Simulation summary

HSE06 gives AgCd$_2$AlS$_4$ (I-42m) a lattice parameter along the a axis of 5.828 angstrom, a unit cell dimension c of 11.03 angstrom, a ρ of 4.325 g/cm3, an average nearest-neighbor distance of 2.374 angstrom and a shortest nearest-neighbor distance of 2.262 angstrom. r2SCAN predicts that a freestanding sheet of ZrMoSe$_4$ (Cm) (2 layers) (remark: doubtful) has an ionization potential of 6.0 eV.